Calculated properties

PBEsol on HSE06+D3(BJ) geometries gives an S vacancy with added 2 F (charge +2; 1.2 Å into the monolayer MoS2 from the interface; nearest its centre are F at 1.3 Å, Mo at 2.2 Å and S at 2.2 Å) in a stack of a-SiO2 on monolayer MoS2 (remark: atoms' shifts narrowly missed their lab check; one small model of the interface) a defect-induced initial-state Mo 3d CLS of a single atom at 4.3 Å from the centre of the defect of 0.94 eV, a defect-induced initial-state S 2p CLS of a single atom at 4.6 Å from the centre of the defect of 0.90 eV, a defect-induced initial-state S 2p CLS of a single atom at 4.7 Å from the centre of the defect of 0.84 eV, a defect-induced initial-state Mo 3d CLS of a single atom at 5.0 Å from the centre of the defect of 0.78 eV and a defect-induced initial-state S 2p CLS of a single atom at 5.4 Å from the centre of the defect of 0.78 eV.